Within r2SCAN+rVV10 shifted to the HSE06 gap, Cs2GeHgS4 [C2] is found to have a threshold energy for direct absorption of 1 per micrometer of 3.26 eV, a computed offset of the absorption onset above the band gap of 0.12 eV, a threshold energy for direct absorption of 10 per micrometer of 3.67 eV, a direct absorption coefficient at 589 nm of 0.00 per μm and an ideal solar cell efficiency η (thickness L = 0.5 μm, direct absorption) of 2.4 %.